DFT results

[DFT (r2SCAN)] ordered PbS₀.₅Se₀.₅ in P4/nmm, tetragonal, (001)-plane biaxial strain: +1.5%: lattice constant a = 4.363 Å, lattice constant c = 12.14 Å, density = 7.553 g/cm³, mean distance to the nearest neighbour = 2.993 Å, shortest distance from S to its first shell of neighbours = 2.950 Å, longest distance from S to its first shell of neighbours = 3.085 Å